Formula & Theory & Remark & Result \\
\hline
the reaction MoCp2* + H* → Mo(Cp)* + CpH* on Mo(110) & rev-vdW-DF2 & the saddle is only one stage's, and another may be higher; DFT didn't follow the whole path & d$_{TS}$(Mo-C), breaking bond 2.88 Å; C-H bond length in the transition state (forming bond) 1.11 Å; magnitude of the imaginary vibrational wavenumber at the saddle point, slab kept rigid 62 cm^-1; Q$_{ads}$^TS (Bader, net) -1.01 e; ZPE difference between transition state and initial state 0.13 eV \\
surface reaction Mo(cyclo[CCHCHCHCH])(ads) → Mo(ads) + cyclo[CCHCHCHCH](ads) on Mo$_3$Si(110) (Si termination) & rev-vdW-DF2 & a much lower path may exist & d$_{TS}$(Mo-C), breaking bond 2.82 Å; magnitude of the imaginary vibrational wavenumber at the saddle point, slab kept rigid 123 cm^-1; Q$_{ads}$^TS (Bader, net) -0.77 e; ZPE difference between transition state and initial state -0.07 eV \\
the reaction MoH2Cp2* → MoH2(Cp)* + (Cp)* on Mo/N-terminated β-Mo2N(001) & rev-vdW-DF2 & it probably has a faster way to split & d$_{TS}$(Mo-C), breaking bond 3.11 Å; magnitude of the imaginary vibrational wavenumber at the saddle point, slab kept rigid 37 cm^-1; Q$_{ads}$^TS (Bader, net) -1.02 e; ZPE difference between transition state and initial state 0.00 eV \\
reaction MoCp2* → Mo(Cp)* + (Cp)* on Si-terminated tetragonal MoSi2(112) & rev-vdW-DF2 & the saddle is mainly another motion than the bond's breaking & d$_{TS}$(Mo-C), breaking bond 2.69 Å; magnitude of the imaginary vibrational wavenumber at the saddle point, slab kept rigid 149 cm^-1; Q$_{ads}$^TS (Bader, net) -0.55 e; ZPE difference between transition state and initial state -0.04 eV \\